Computed values

| Formula | Functional | Remark | Result |
|---|---|---|---|
| rhombohedral Al2O3(0001) covered by hexagonal Sc5Si3(0001) | r2SCAN+rVV10 | this method failed a lab check: work of separation | work of separation 2.86 J/m² |
| Rh(111) on ZrO2(001) (tetragonal zirconia structure) | r2SCAN+rVV10 | this method failed a lab check: a work of adhesion's change between two substrates | work of separation 1.50 J/m²; work of adhesion (at most twice the metal's surface energy) 1.50 J/m²; contact angle 116 degrees |
| Pm-3n Mo3Si(100) on Im-3m Mo(100) | r2SCAN+rVV10 | - | work of separation 5.01 J/m²; shortest distance across 2.38 Å; contact potential 0.06 eV |
| orthorhombic HfGeTe4(010) covered by monoclinic HfTe3(10-1) | r2SCAN+rVV10 | this method failed a lab check: work of separation | work of separation 0.33 J/m² |